Simulation summary

We ran DFT-PBE on HfTiN (Pmn21) and found that its average volume per atom is 14.0 Å3/atom.
When Pt3Sb (I4/mmm) is calculated with DFT-PBE, the average volume per atom is 17.2 Å3/atom.
When BaO<sub>6</sub>SnSrZr (Pmmm) (periodic 1/1 multilayer) is calculated with DFT-PBE, the average volume per atom is 14.6 Å3/atom.
We ran PBE+D3(BJ) on W2ReMoSe8 (P-6m2) (1 + 1 superlattice) and found that its average volume per atom is 19.6 Å3/atom.